DFT results

Within HSE06, fluorine substituting for chlorine (site 3 of 3) in rhenium trichloride (ReCl₃) [R-3m] (1 out of 18) (remark: doubtful: a missing or small moment may come from starting with too little spin, or none) is found to have a theoretical maximum gap around the Fermi energy of 1.504 eV and a theoretical energy separation between the highest filled and lowest empty states of 1.504 eV. Within LDA, BiTeO3I [P21/c] is found to have a theoretical maximum gap around the Fermi energy of 2.256 eV and a theoretical energy separation between the highest filled and lowest empty states of 2.256 eV. AsK₂Li₄Sb [Pmm2] was studied in HSE06, where its theoretical maximum gap around the Fermi energy equals 1.300 eV and its theoretical energy separation between the highest filled and lowest empty states equals 1.300 eV. Within PBEsol, CsRhSe₂ [P-3m1] is found to have a theoretical maximum gap around the Fermi energy of 0.820 eV and a theoretical energy separation between the highest filled and lowest empty states of 0.820 eV.